Within DFT-LDA, a (001)-oriented CaGe surface (Cmcm, no. 63) (film 15.7 angstroms in thickness) is found to have a ⟨d_NN⟩ of 2.776 Å, a geometric slab thickness excluding atomic radii of 14.15 Å and a minimum interatomic distance of 2.484 Å.

Within DFT-LDA, a tantalum dopant on a molybdenum site (Ta_Mo) in ordered W₀.₅Mo₀.₅S₀.₅Te₁.₅ (P3m1, no. 156) (1/4 substitution) (remark: doubtful: it includes the strain energy of another functional's geometry) is found to have a substitution energy E_sub of -0.69 eV.